formula & symmetry & case & theory & remark & result \\
\hline
elementary step MoOCl$_4$* → MoCl$_4$* + O* on Si-terminated MoSi$_2$(10$\bar{1}$1) (hexagonal phase) & - & - & rev-vdW-DF2 & this method puts whole depositions too far uphill; the surface itself rearranges & reaction energy with each species adsorbed separately 0.04 eV \\
HfO$_2$ (amorphous, initially bare) after 2-for-1 substitution of Cl for O at 2.5 O sites per square nanometer & - & reaction O(surface) + Cl2(g) → 2 Cl(surface) + 1/2 O2(g), 1.20 nm² cell & HSE06//r²SCAN+rVV10 & not checked against measurements; a rebuilt layer, which a real surface needn't reach; one patch of a glass that a learned potential made & mean reaction energy between zero coverage and this coverage -1.16 eV \\
Cs atom inserted into amorphous SiO$_2$ & - & Fermi level at mid-gap & r²SCAN+rVV10 on r²SCAN geometries & not checked against measurements; a learned potential made the glass & energetically favored charge state 1 e \\
YPdZn & Pnma, orthorhombic & r2SCAN structure, axes b < a < c & PBEsol + Boltzmann transport with a constant mean free path & not checked against measurements & orbital contribution to the transverse MR ratio (3-axis avg., B·λ = 100 T·nm) 2.1 %; orbital contribution to the transverse MR ratio (3-axis avg., B·λ = 1000 T·nm) 52 %; longitudinal orbital magnetoresistance Δρ/ρ at Bℓ = 100 T nm, averaged over three axes 1.0 %; longitudinal orbital magnetoresistance Δρ/ρ at Bℓ = 1000 T nm, averaged over three axes 19 % \\
single Hf-for-Ir substitution 0.6 Å under the terminating Si plane of IrSi(011) & - & axes b < a < c, Hf relaxes off the site & BEEF-vdW on rescaled rev-vdW-DF2 geometries & the same calculation in rev-vdW-DF2 missed its lab check on pure metals; reference state: a whole plane shifted sideways, so it may depend on the slab's size & energy of the impurity at this site relative to the same kind of site 3.5 Å deep (negative means more stable here) 0.16 eV \\
β-Si$_3$N$_4$(0001) with surface densities of 6.0 NH$_2$/nm² and 6.0 NH/nm² & - & etch step (*N)2(*NH)SiF + H2(g) → (*N)2SiHF···*NH2 (H2 adding across the Si-N back bond (to *NH)), 1.50 nm² cell & r²SCAN+rVV10 & this method missed its lab check on barriers & intrinsic barrier from the adsorbed state 2.65 eV; apparent activation barrier relative to the separated reactants 2.61 eV; activation energy of the reverse reaction 0.88 eV \\
Y-substituted AlN in the layered hexagonal phase, kept flat, with Y at 4.17% cation-site occupancy & - & stress-free, one quasi-random Al46Y2N48 cell & r²SCAN+rVV10 & - & effective CN of Al 4.6; average bond length of Al 1.951 Å; effective CN of Y 4.9; average bond length of Y 2.183 Å; effective CN of N 4.6; average bond length of N 1.955 Å \\
Al,Ce-codoped polar orthorhombic (Pca2_1) HfO$_2$ with Al on 12.5% and Ce on 6.25% of the cation sites and compensating vacancies on 3.12% of the O sites & - & stress-free, one quasi-random Hf26Al4Ce2O62 cell, single domain, axis 1 the long one and 3 along the polarization as counted from fluorite & HSE06 & not checked against measurements; the polar phase is strongly distorted & stiffness tensor element c$_{44}$ 66 GPa; stiffness tensor element c$_{55}$ 39 GPa; stiffness tensor element c$_{66}$ 79 GPa \\
gaseous TiF3 & - & name: titanium trifluoride & ωB97M-V//ωB97X-D3(BJ) & - & Ti 3d weight in the hole orbital created by vertical ionization 74 %; Ti 4s weight in the hole orbital created by vertical ionization 15 %; F 2p weight in the hole orbital created by vertical ionization 5 %; weight of the vertical-ionisation hole orbital outside the span of the occupied free-atom shells 6 %; RMS radius of the orbital vacated by vertical ionization 1.1 Å \\
wurtzite GaN co-doped with Zn (8.33% of cation sites) and Ti (8.33% of cation sites) & - & (0001) film at 0% biaxial strain, one quasi-random Ga40Zn4Ti4N48 cell & r²SCAN+rVV10 & not checked against measurements & static relative permittivity ε$_r$ normal to c at constant strain 10.43; static dielectric constant parallel to c at constant strain, ε$_∥$^S 12.26 \\
gaseous GeBr3I & - & name: tribromoiodogermane & ωB97M-V//ωB97X-D3(BJ) & - & IE_v 10.01 eV \\
SiF$_2$I$_2$ on Si-terminated NbSi$_2$(10$\bar{1}$2) & - & - & detailed balance with unit sticking on rev-vdW-DF2 & this method missed its lab check on binding energies & log10 of the thermal desorption rate constant k$_{des}$ in s⁻¹ at 200 °C 11.7; log10 of the thermal desorption rate constant k$_{des}$ in s⁻¹ at 300 °C 12.6; log10 of the thermal desorption rate constant k$_{des}$ in s⁻¹ at 400 °C 13.1 \\
HF$_2$⁻ attack on a SiF$_3$-OSi(OH)$_3$ cluster representing SiO$_2$ with Si–O bond rupture in aqueous medium & - & 3 further explicit waters, etchant at 1 mol/L, an alternative to the lowest path found, associative path & PBE0-D3(BJ)/SMD//B3LYP-D4 & this method missed its lab check & ΔG‡(25 °C, largest rise from reactants or any earlier minimum) 32.7 kJ/mol \\
XeF$_2$ on the bare tungsten (110) surface & - & coverage 0.88 per nm², reacted: split into Xe (on W) and 2 × F (on W), 2 Xe-F bonds opened & vdW-DF2 & the same calculation in r2SCAN+rVV10 missed its lab check & adsorption energy of the reacted state relative to the gas-phase molecule (negative if exothermic) -6.58 eV \\
gaseous Ni(NMe2)⁻ & - & triplet, anion of: (dimethylamido)nickel & ωB97X-D3(BJ) & a ground state's spin is unsure & Hirshfeld atomic charge of Ni -0.50 e; sum of Hirshfeld atomic charges in the dimethylamido ligand -0.51 e; Hirshfeld spin density on Ni 1.86; Hirshfeld spin population on the dimethylamido ligand 0.14 \\
layered hexagonal (held flat) AlN with Mg on 4.17% of the cation sites and Si on 4.17% of the cation sites & - & stress-free, one quasi-random Al44Mg2Si2N48 cell & PBEsol & not checked against measurements & unit-cell parameter a 3.304 Å; c-axis lattice constant 4.144 Å \\
a-InGaZnO$_4$ functionalized with OH at 6.9 groups/nm² & - & N atom (bonded to 2 C and Si, and to Zn of the surface) of intact adsorbed SiMe2(NMe2)2, coverage 0.86 per nm² & r²SCAN on r²SCAN+rVV10 geometries & one small patch, and a learned potential made the glass; the surface is metastable, as it has a lower form; a bond of the surface opens & net Bader charge of the nitrogen atom in the ground state -1.45 e; N Bader charge (core-hole state, incl. hole charge) -1.29 e; increase in the adsorbate's Bader electron population with the core hole (an overestimate of the charge transfer) 0.17 \\
an isolated pair of neutral Li and Ta atoms & - & lowest electronic state found & scalar-relativistic r²SCAN & - & highest occupied orbital eigenvalue ε$_H$ at 0.9 Å -5.05 eV; highest occupied orbital eigenvalue ε$_H$ at 1 Å -4.95 eV; highest occupied orbital eigenvalue ε$_H$ at 1.1 Å -4.85 eV; highest occupied orbital eigenvalue ε$_H$ at 1.2 Å -4.76 eV; highest occupied orbital eigenvalue ε$_H$ at 1.3 Å -4.67 eV; highest occupied orbital eigenvalue ε$_H$ at 1.4 Å -4.57 eV \\
SiIN(CH$_3$)$_2$* dissociation to N(CH$_3$)$_2$* and SiI* on the silicon-terminated (021) surface of C49-phase TiSi$_2$ (a < c < b setting) & - & - & r²SCAN+rVV10//rev-vdW-DF2 & not checked against measurements & reaction energy with each species adsorbed separately -0.46 eV \\
Cu & Fm$\bar{3}$m, cubic & Ru_Cu–Ru_Cu defect pair, 108-site supercell, 4.39 Å apart, on lattice sites 4.37 Å apart, sharing 2 host neighbours & PBEsol on rescaled r²SCAN geometries & the same calculation in r2SCAN missed its lab check on indium's pairs in Cu and Ag; the interaction reaches far, so further shells and periodic images may matter & binding energy of the complex (positive if association is favoured) -0.080 eV \\
asymmetric 43.1° grain boundary (3 -15 5)/(13 -9 3) (Σ37) in CsCl-type RuAl & - & - & r2SCAN & not checked against measurements & specific grain boundary energy 1.73 J/m² \\
CH$_2$I⁻ formation by electron attachment to gas-phase CH$_2$I$_2$ with loss of a neutral iodine atom & - & - & PBE0-D3(BJ)//ωB97X-D3(BJ) & not checked against measurements & thermochemical threshold at 0 K 1.15 eV \\
aqueous species Fe(C$_3$H$_4$N$_2$)$_2$(H$_2$O)$_4$³⁺ & - & octahedral, sextet, ligand bound by 2 ring N, protonated at ring N ×2; ligand, in any protonation state: imidazole & B3LYP-D4/C-PCM with no outer waters & - & highest vibrational wavenumber in the harmonic approximation 3807 cm^-1 \\
the gas-phase dissociative electron attachment e⁻ + B(GeH3)Cl2 → BCl2 + GeH3⁻ & - & - & PBE0-D3(BJ)//ωB97X-D3(BJ) & not checked against measurements & thermochemical threshold at 0 K 1.80 eV \\